* substitutional gold on an tungsten site in a-W2N, averaged over the different sites: RPBE on r2SCAN geometries (remark: not checked against measurements; a learned potential made the glass) E_sub (vs. bulk Au and bulk W) 0.72 eV
* HfO2(-111) (monoclinic, fluorinated surface, 18.3 F/nm²), ligand transfer F* + Ga(CH3)3 → CH3* + GaF(CH3)2, which hands CH3 to a top Hf atom (originally bonded to 5 F and 3 O), 1.31 nm² supercell: ωB97M-V//r2SCAN+rVV10 (remark: not checked against measurements; the starting site has a lower form; the surface is metastable, as it has a lower form) ΔE_ads before reaction (negative if bound) -0.60 eV, ΔEr from isolated reactants to desorbed products 0.97 eV, energy of reaction from the isolated reactants to the adsorbed products, without desorption 0.03 eV, desorption energy of the gaseous reaction product 0.94 eV
* TaCr2 (Fd-3m), DFT-r2SCAN optimised crystal structure: PBEsol + Boltzmann transport with a constant mean free path (remark: the same calculation in r2SCAN missed its lab check) low-field Hall coefficient R0 at T = 295 K 0.905 ×10⁻¹⁰ m³/C
* gas-phase dissociation MgCp(SMe) → MgCp + SMe: PBE0-D3(BJ)//ωB97X-D3(BJ) (remark: not checked against measurements) bond dissociation energy D_0 3.14 eV
* amorphous InGaZnO4 generated with a cooling rate of 270 K/ps, O atom (bonded to 1 In, 1 Ga and 1 Zn; 2.71 Å from the defect) at an O vacancy holding one H (charge +1; as H on metal; the missing O was bonded to 2 In and 1 Ga; nearest metals Ga at 1.9 Å, In at 2.1 Å, In at 2.5 Å, Ga at 3.5 Å and In at 3.5 Å): r2SCAN (remark: such values missed their lab check; a learned potential made the glass) oxygen-17 quadrupolar coupling C_Q 5.68 MHz, electric field gradient asymmetry parameter 0.34
* gaseous SbH(NHMe)2, name: hydridobis(methylamido)antimony: ωB97X-D3(BJ) antimony–hydrogen distance (centre to ligand) 1.708 Å, antimony–nitrogen distance (centre to ligand) 2.013 Å, angle H-Sb-N 91 deg, N–Sb–N interatomic angle 106 deg
* wurtzite AlN alloyed with Ca and Si at 8.33% and 8.33% of the cation sites, respectively, (0001) film with εxx = εyy = 0% in the film plane, one Al40Ca4Si4N48 SQS supercell, all dipoles reversed together via the layered hexagonal structure: PBEsol (remark: the same calculation in r2SCAN+rVV10 missed its lab check; real films switch at far lower fields) intrinsic Ec from the steepest slope of the path (forward) 37.6 MV/cm, backward intrinsic coercive field (maximum-slope estimate from the switching path) 37.8 MV/cm
* elementary step Al(CH3)3* + RhCl3* → Al(CH3)3Cl* + RhCl2* on Al/Rh-terminated RhAl(110): harmonic transition-state theory on rev-vdW-DF2 (remark: this method missed its lab check on barriers; close to its periodic image, so may depend on the cell's size; further bonds break past the saddle) log10(kf/s⁻¹) at 200 °C, per site at unit coverages 9.3, log10(kf/s⁻¹) at 300 °C, per site at unit coverages 9.7, log10(kf/s⁻¹) at 400 °C, per site at unit coverages 10.0
* TiN(001)/a-ZrO2/TiN(001) stack with 5.2 extra O atoms per nm², O atom (bonded to 2 Ti at 1.88 to 2.13 Å and 2 Zr at 2.31 to 2.68 Å; 1.8 Å into the amorphous ZrO2 from the electrode's outer plane) in a stack: r2SCAN ΔSCF (remark: atoms' shifts narrowly missed their lab check; one small model of the interface; the shift's zero is unsure by a few tenths of an eV) ΔEB(O 1s) relative to the a-ZrO2 average taken 3–5.5 Å from the metal electrode -0.66 eV
* Ir (Fm-3m), Cl migration by the interstitial mechanism, under 1 bar of Cl2, as if the solution stayed dilute and no compound formed: RPBE + harmonic transition-state theory on rescaled r2SCAN geometries and vibrations (remark: not checked against measurements; the small cell strains the interstitial, raising its energy; the small cell strains the saddle, raising its energy) common logarithm of the permeability coefficient in atoms per metre per second at 100 °C -120.0, common logarithm of the permeability coefficient in atoms per metre per second at 400 °C -58.8, common logarithm of the permeability coefficient in atoms per metre per second at 800 °C -30.3
* initially bare wurtzite-structure ZnO(10-10) in which each of 1.5 O per nm² has been replaced by 2 F, removal of one surface atom as ZnF2(g), 1.34 nm² supercell: rev-vdW-DF2//r2SCAN+rVV10 (remark: not checked against measurements; an upper bound) removal energy at the easiest site found, with any ligands taken from the surface 2.99 eV
* Pd3Bi (Pmma), r2SCAN structure, axes c < b < a: r2SCAN Sharvin conductance per unit area through the (111) plane 0.404 ×10¹⁵ S/m²
* amorphous Al2O3 between W(110) electrodes with 6.2 more O per nm², W atom (bonded to 1 O at 2.14 Å and 8 W at 2.63 to 3.12 Å; in the electrode's outer plane) in a stack: r2SCAN (remark: one small model of the interface; the stack has a lower, rebuilt form) Bader partial charge q of tungsten (ground state) 0.26 e
* conversion of adsorbed CH2CCH and adsorbed oxygen into adsorbed CHCCH and adsorbed OH on W(110): rev-vdW-DF2 (remark: this method missed its lab check) activation barrier with respect to the separately adsorbed reactants 1.80 eV
* the reaction Si2H6* → SiH3SiH2* + H* on Si-terminated C54-TiSi2(111) precovered with 10.3 Cl per nm², 1.36 nm² cell: rev-vdW-DF2 (remark: the layer has a lower arrangement that the search missed; the barrier may be too high, as the path starts above the reactants' lowest state; the surface itself rearranges; counts from the reactant's rearranged layer; the top may be too high, as its layer is in a higher form than the reactant's; may include a further rebuilding of the surface) r(Si···H) of the scissile bond in the transition structure 1.75 Å, abs(ν_imag) at the TS, rigid slab 418 cm^-1, net atomic Bader charges summed over the adsorbate in the transition state -0.08 e, zero-point energy contribution to the forward activation barrier -0.06 eV
* splitting of adsorbed CH3CH2CH2CH into adsorbed CH3CH2CH2C and one hydrogen adatom on the silicon-terminated (210) face of HfSi (axis lengths b < c < a): RPBE//rev-vdW-DF2 (remark: not checked against measurements) energy of reaction with all species adsorbed separately 0.47 eV